| Compound | Symmetry | System | Theory | Remark | Specific surface energy [J/m²] |
|---|---|---|---|---|---|
| trigonal Ni₃Au₂CuSn₆ | P3̄1m, no. 162 | (112̄0) slab, slab thickness = 3.5 Å | DFT-HSE06 | doubtful: it includes the strain energy of another functional's geometry | 0.85 |
| triclinic InSeO₃F | P1̄, no. 2 | (001) slab, slab thickness = 19.6 Å | DFT-PBEsol | - | 0.28 |
| tetragonal EuCo₂P₂ | I4/mmm, no. 139 | (100) slab, slab thickness = 7.6 Å | DFT-PBEsol | - | 1.56 |
| cubic Ba₂AuP | Fm3̄m, no. 225 | (110) slab, slab thickness = 16.5 Å | DFT (LDA) | doubtful: it includes the strain energy of another functional's geometry | 0.63 |
| Tl2HgSnTe4 | I-42m | (100) surface, 8.4 Å film | DFT-HSE06 | - | 0.11 |
| orthorhombic Sr₃AsSb | Pmmn, no. 59 | (100) slab, slab thickness = 9.5 Å | DFT (LDA) | doubtful: it includes the strain energy of another functional's geometry | 0.94 |
| tetragonal Rh₄Zn₃Sb | I4/mmm, no. 139 | (100) slab, slab thickness = 8.6 Å | DFT-PBEsol | - | 1.65 |
| CeCuOTe | P4/nmm | (101) surface, 11.1 Å film | optPBE-vdW | doubtful: it includes the strain energy of another functional's geometry | 0.73 |
| tetragonal La₅GaSe₄ | I4/m, no. 87 | (100) slab, slab thickness = 4.8 Å | HISS | doubtful: it includes the strain energy of another functional's geometry | 0.90 |
| Fe2Al | I4/mmm | (100) surface, 4.3 Å film | PET-OMat-S (machine-learned potential) | - | 2.31 |
| rhombohedral SrNiAl₂ | R3̄m, no. 166 | (112̄0) slab, slab thickness = 12.5 Å | MACE-MPA-0 (machine-learned potential) | - | 0.99 |
| rutile MoO2 | P42/mnm | (110) surface, 9.8 Å film | DFT-HSE06 | doubtful: it includes the strain energy of another functional's geometry | 1.27 |